{"compound": "KPd4As2", "space_group": "R-3m, #166", "method": "r²SCAN", "magnetic moment [μB per atom]": 0.00}
{"compound": "Ag2CoGeO4", "space_group": "Pc, #7", "method": "r2SCAN+U", "remark": "the magnetic order is undecided", "magnetic moment [μB per atom]": 0.00}
{"compound": "OsAl", "space_group": "Pm-3m", "method": "r²SCAN", "magnetic moment [μB per atom]": 0.00}
{"compound": "UB6O12", "space_group": "Pc, #7", "method": "r²SCAN", "magnetic moment [μB per atom]": 0.00}
{"compound": "Ga2Mo3O12", "space_group": "Pbcn", "method": "r²SCAN", "magnetic moment [μB per atom]": 0.00}
{"compound": "TaV2Si", "space_group": "P42/mmc", "method": "r²SCAN", "magnetic moment [μB per atom]": 0.00}
{"compound": "Be3Ge2SiAs6", "space_group": "Fdd2, #43", "method": "r2SCAN+rVV10", "magnetic moment [μB per atom]": 0.00}
{"compound": "LaNiGa2", "space_group": "Cmcm, #63", "method": "r²SCAN", "magnetic moment [μB per atom]": 0.00}
{"compound": "NaSr15Ir8Ta8O48", "space_group": "I-4, #82", "method": "r²SCAN", "magnetic moment [μB per atom]": 0.00}
{"compound": "Mn6Sn2C", "space_group": "Fm-3m, #225", "method": "r²SCAN", "magnetic moment [μB per atom]": 0.00}
{"compound": "Ta2WSiTe6", "space_group": "Pnma, #62", "method": "r2SCAN+rVV10", "magnetic moment [μB per atom]": 0.00}
{"compound": "Al3NbO4(PO4)2", "space_group": "C2", "method": "r²SCAN", "magnetic moment [μB per atom]": 0.00}
{"compound": "Sr3Y8CrF32", "space_group": "Cm", "method": "r2SCAN0", "remark": "the magnetic order is undecided", "magnetic moment [μB per atom]": 0.09}
{"compound": "Ba2Sc2O5", "space_group": "P4/mmm, #123", "method": "r²SCAN", "magnetic moment [μB per atom]": 0.00}
{"compound": "Ag3ScSb2S6", "space_group": "P-31c, #163", "method": "r2SCAN+rVV10", "magnetic moment [μB per atom]": 0.00}
{"compound": "BaSr2TiO5", "space_group": "P4/ncc, #130", "method": "r2SCAN+U", "magnetic moment [μB per atom]": 0.00}
{"compound": "K3TaO4", "space_group": "Pnma, #62", "method": "r²SCAN", "magnetic moment [μB per atom]": 0.00}
{"compound": "Pb4ZnBeSi4O14", "space_group": "P-4, #81", "method": "r²SCAN", "magnetic moment [μB per atom]": 0.00}
{"compound": "NiSnSi2O6", "space_group": "C2/c, #15", "method": "r2SCAN+U", "magnetic moment [μB per atom]": 0.00}
{"compound": "InSiSe3", "space_group": "P-31m, #162", "method": "r2SCAN+rVV10", "magnetic moment [μB per atom]": 0.00}
{"compound": "CsRh4Ge3", "space_group": "R-3m, #166", "method": "r2SCAN+rVV10", "magnetic moment [μB per atom]": 0.00}
{"compound": "SrLaTa4N8", "space_group": "Amm2, #38", "method": "r²SCAN", "magnetic moment [μB per atom]": 0.00}
{"compound": "Bi2NiO4", "space_group": "P4_2/mbc, #135", "method": "r²SCAN", "magnetic moment [μB per atom]": 0.00}
{"compound": "LaWN3", "space_group": "Pna21", "method": "HSE06", "magnetic moment [μB per atom]": 0.00}